DFT (PBEsol) gives TiO2 in the rutile structure with Al on 2 of the Ti sites and 1 O site left vacant in 8 formula units (epitaxial (101) film at 50% of the coherent strain on SnO2, lowest in energy of the configurations tested, P1, referred to ideal rutile axes) (remark: not checked against measurements; the cell is polar, so this may be a frozen ferroelectric's response; undoped rutile TiO2 comes out much too soft; includes local shifts around the defects) an ionic polarisation using formal charges of 17.8 μC cm⁻². transition-state theory on optB88-vdW//r2SCAN+rVV10 gives the reaction Hf(NMe2)4 → C8H23HfN4* + H* (by C-H scission; Hf(NMe2)4 = tetrakis(dimethylamido)hafnium) at a full inhibitor layer of pivalic acid (bound by tBuCOOH → C5H9O2* + ½ H2; 3.4 per nm²), less one molecule per cell, on clean Cu(111) surface (10 Pa gas pressure, 1.48 nm² cell) (remark: not checked against measurements; the inhibitors move aside, over an unknown barrier; with estimated vibrations) an Arrhenius activation energy referenced to the adsorbed state at 250 °C of 1.02 eV, a common logarithm of the forward reaction rate coefficient (per second, from the adsorbed state) at 250 °C of 3.3 and a log10 of the reaction probability per surface collision at 250 °C of -7.3. r2SCAN meta-GGA predicts that an O atom (neighbours Zn at 1.93 Å (which has 4 O), Zn at 1.96 Å (2 O), Zn at 1.97 Å (5 O), In at 2.12 Å (5 O); 3.06 Å from the defect) at an O vacancy (charge 0; the missing O was bonded to 1 In and 3 Zn; nearest metals Zn at 1.4 Å, Zn at 1.8 Å, Zn at 1.9 Å, In at 2.3 Å and Zn at 3.0 Å) in amorphous oxide of In and Zn in the atomic ratio 1:1 (remark: such values missed their lab check; a learned potential made the glass; the sign means little, as η is near 1) has a ¹⁷O QCC (C_Q) of 1.22 MHz and an EFG asymmetry parameter η of 0.89. optB88-vdW//rev-vdW-DF2 gives AlH(CH3)Cl(ads) → AlHCl(ads) + CH3(ads) on Al3Ta(110) with Al termination (remark: the same calculation in rev-vdW-DF2 missed its lab check) an energy barrier for the surface reaction from the adsorbed initial state of 0.76 eV and a transition-state energy referenced to the vapour-phase reactant of -1.21 eV. rev-vdW-DF2 gives the reaction Si(CH3)2(N(C(CH3)(NCH3))(CH3))* → Si(CH3)(N(C(CH3)(NCH3))(CH3))* + CH3* on Ru(0001) (remark: this method missed its lab check) an energy barrier for the surface reaction from the adsorbed initial state of 0.44 eV. B2GP-PLYP-D3(BJ)//ωB97X-D3(BJ) predicts that the dissociative (e,2e) ionization of gas-phase NbCl5(CO) to CO⁺ and neutral NbCl5 (remark: not checked against measurements) has a thermochemical threshold Eth(0 K) of 14.41 eV. a collision-limit estimate on ωB97M(2)//PBE0-D3(BJ) predicts that the gas-phase reaction Ni(allyl)(hfac) → Ni(hfac) + allyl (hfac: hexafluoroacetylacetonato) (remark: not checked against measurements; far from the other functionals) has an upper-limit estimate of log10(k∞ / s⁻¹) at T = 200 °C of -16.1, an upper-limit estimate of log10(k∞ / s⁻¹) at T = 300 °C of -9.8 and an upper-limit estimate of log10(k∞ / s⁻¹) at T = 400 °C of -5.4. rev-vdW-DF2 gives SiHF3_ads on rhodium (211) (remark: this method missed its lab check; some starts fell apart, so it may be short-lived) an energy of adsorption (negative = exothermic) of -0.22 eV and a ΔEf (vs. HF(g), SiH4(g), H2(g)) of -4.13 eV. a mean-field microkinetic model on r2SCAN+rVV10//rev-vdW-DF2 (worse than guessing on published processes) gives thermal ALD Ir on Ir(211) (precursor: IrCp(CO)2, reactant: H2O) (doses: 10 Pa for 2 s then 100 Pa for 10 s, with 5 s purges) (remark: this model missed its lab check; every site acts as a step edge in the model; the precursor already loosens a ligand as it lands; the model has no sink for the precursor's carbon, so any that stays limits growth; no growth of Ir, with solid C favoured; that may be false, as this functional puts deposition too far uphill; not yet steady) a net Ir GPC at 100 °C of 0.029 atoms/nm² and a net Ir GPC at 200 °C of 0.028 atoms/nm². HSE06 hybrid DFT predicts that N_O + H near the interface of amorphous Al2O3 on amorphous InGaZnO4 (depth in a-InGaZnO4 = 2.5 Å, relative to interface 1) (remark: one site in one model) has a net spin magnetic moment in charge state +1 of 1 μB and a maximum Hirshfeld spin moment on a single atom (N), charge state +1 of 0.77 μB. transition-state theory on HSE06-D3(BJ) on r2SCAN+rVV10 geometries predicts that a single Kr atom on freestanding graphene with a pore formed by removing one C₆ ring and replacing the 6 edge atoms with N (remark: not checked against measurements; rough, by a factor of ten or more; no tunnelling) has a log10(k/s⁻¹) for crossing the permeation barrier, per pore, from the gas at 1 bar and 25 °C of -13.1 and a log10(k/s⁻¹) for crossing the permeation barrier, per pore, from the gas at 1 bar and 400 °C of -2.5. HSE06 hybrid DFT gives the C(N)-C(N) complex in beta-silicon nitride [P6_3/m, no. 176] (charge -1, spin 1/2, on the N site with 3 Si at a mean 1.73 Å and the N site with 3 Si at a mean 1.73 Å, about C3h symmetry, nucleus: Si with 4 N at 1.73 to 1.74 Å, 4.35 Å from the atom with the most spin, mean of 6 alike) (remark: this charge is never the stable one; the isotropic part lacks core polarization) a ²⁹Si A-tensor principal component of least magnitude of -0.85 MHz, an intermediate-magnitude principal value of the ²⁹Si hyperfine tensor of -0.98 MHz and a largest-magnitude principal value of the ²⁹Si hyperfine tensor of -1.42 MHz.